Simulation summary

Q: What does PET-MAD-S 1.6 (machine-learned potential) give for a neutral V(N) center in trigonal tungsten mononitride in P-3m1 (supercell size: 36 atoms, chemical potential limit: W-rich)?
A: The formation enthalpy is 0.9 eV.

Task: estimate the PBE result for hexagonal MoRu(11-20) surface in P-6m2 (9.7 Å thick layer).
Answer: E_vac − E_F 4.3 eV

Task: estimate the LDA result for 3C-silver(111) surface (16.8 Å thick layer) (remark: doubtful: it includes the strain energy of another functional's geometry).
Answer: E_surf 1.2 J/m2
Experiment gives Ag (Fm-3m) a mean surface energy of 1.14 J/m² (crystal-vapour).

Q: What does PW91 give for monoclinic GaSn₇Ge₈ in Cm (near configuration) (remark: doubtful: it includes the strain energy of another functional's geometry)?
A: The energy change ΔE on forming the pair from isolated defects is 0.283 eV.

Q: What does r²SCAN give for monoclinic NiCu₆(100) surface in C2/m (12.4 Å thick layer)?
A: The E_vac − E_F is 4.6 eV.

Task: estimate the PBE result for cubic Y₃TlZnAs₄ in P-43m.
Answer: density 4.725 g/cm^3, avg. NN distance r_NN 2.732 Å, lattice parameter a 6.648 Å and mean bond length at the As site for 4-fold coordination 2.752 Å

Task: estimate the MACE-MPA-0+D3(BJ) (machine-learned potential) result for tetragonal Au₂WS₄ in P-42m.
Answer: elastic stiffness constant C44 13.58 GPa and Poisson's ratio from the Hill-averaged bulk and shear moduli 0.291

Task: estimate the PBEsol result for the (110) surface of L10 PdAu in P4/mmm (12.0 Å film) (remark: doubtful).
Answer: DOS near E_F (about ±0.2 eV) 0.710 states/eV per atom

Q: What does RPBE give for hexagonal Ba₆N₂BiSb in P-6m2?
A: The atomic volume is 37 Å3/atom.

Task: estimate the BLYP+D3 result for Li substituting for Mg (site 1 of 2) in MgZn3O4 in P3m1 (16.7% Li) (remark: doubtful).
Answer: net spin magnetization integrated over the cell 0.000 μ_B and maximum local spin moment 0.000 μ_B

Q: What does LDA give for the (001) surface of Li2MnCoAs2 in P-4m2 (6.2 Å film) (remark: doubtful: it includes the strain energy of another functional's geometry)?
A: The E_surf is 0.4 J/m2.

Task: estimate the PBEsol result for SrZnNF in P4/nmm.
Answer: atomic volume 14 Å3/atom

Q: What does HSE06 give for orthorhombic PbSi₂C₃(100) surface in Imm2 (8.2 Å thick layer) (remark: doubtful: the step to a band edge, which was taken from another method's bands, may not hold here)?
A: The ionisation energy is 5.4 eV.

Q: What does LDA give for monoclinic Al₄SiO₈(001) surface in C2/m (7.4 Å thick layer)?
A: The ionisation energy is 7.0 eV.

Q: What does PBE+D3(BJ) give for monoclinic tantalum tetrachloride in C2/m?
A: The E_form is -1.4 eV per atom.
Measurements on it find a formation enthalpy of -705 kJ/mol (monoclinic, 298 K).

Q: What does PET-OMat-S (machine-learned potential) give for a neutral V(B) center (site 2 of 2) in tetragonal MnCoB₂ in I-4m2 (vs. pure elements, 32 atoms/cell)?
A: The formation enthalpy is 1.6 eV.